DFT results

At the LDA (VWN) level, a (001) thin film of Ag2CuAl2 (about 9 Å thick ({110} on the underlying tetragonal axes), with Pt for the outermost Ag) shows an average DOS within approximately ±0.2 eV of the Fermi level of 0.414 states/eV per atom.
At the PBE level, the (110) surface of MnS (Fm-3m) (10.1 Å film) shows an average DOS within approximately ±0.2 eV of the Fermi level of 0.802 states/eV per atom, a spin polarization around the Fermi energy of -21.27 % and a maximum local spin moment of 3.431 μ_B.
At the r2SCAN level, a freestanding sheet of 2H-niobium disulfide (2 layers) shows an average DOS within approximately ±0.2 eV of the Fermi level of 0.842 states/eV per atom.
According to PBE, the (010) surface of NaMnH4 (Cmmm) (6.8 Å film) has an average DOS within approximately ±0.2 eV of the Fermi level of 0.204 states/eV per atom, a spin polarization around the Fermi energy of -69.99 % and a maximum local spin moment of 2.816 μ_B.
At the r2SCAN+D3(BJ) level, the (100) facet of Cu3Se2 (No. 113) (9.4 Å film) shows an average DOS within approximately ±0.2 eV of the Fermi level of 0.665 states/eV per atom.
At the PBEsol level, Zr2TaC2N (I4/mmm) shows an average DOS within approximately ±0.2 eV of the Fermi level of 0.284 states/eV per atom.
According to PBE, the (110) facet of BaMg2N2 (No. 10) (8.0 Å film) has an average DOS within approximately ±0.2 eV of the Fermi level of 0.187 states/eV per atom.
According to PBE, the (110) facet of CsCl-type HfRu (11.3 Å film) has an average DOS within approximately ±0.2 eV of the Fermi level of 0.588 states/eV per atom.
At the PBE level, a (100) thin film of CaBGeP (about 8 Å thick (on the ordered crystal's own axes), with Si for the outermost Ge) shows an average DOS within approximately ±0.2 eV of the Fermi level of 0.255 states/eV per atom.
According to LDA, the (110) facet of CoFe (No. 221) (11.9 Å film) has an average DOS within approximately ±0.2 eV of the Fermi level of 0.728 states/eV per atom, a spin polarization around the Fermi energy of -54.24 % and a maximum local spin moment of 2.817 μ_B.
According to PBE, the (10-10) facet of LiAg (No. 166) (4.2 Å film) has an average DOS within approximately ±0.2 eV of the Fermi level of 0.407 states/eV per atom.
According to r2SCAN, a freestanding sheet of iron(II) sulfide (No. 129) (5 layers) (remark: doubtful) has an average DOS within approximately ±0.2 eV of the Fermi level of 0.481 states/eV per atom.